Computed values

[r²SCAN] orthorhombic Na₂AgP in Cmcm, No. 63, Pb_Na, 1-in-16 replacement: calculated widest band gap in the vicinity of the Fermi level = 0.502 eV, calculated HOMO-LUMO gap = 0.000 eV
[vdW-DF2] keithconnite (Pd₂₀Te₇): electronic density of states near the Fermi level (within about 0.4 eV) = 0.434 states/eV per atom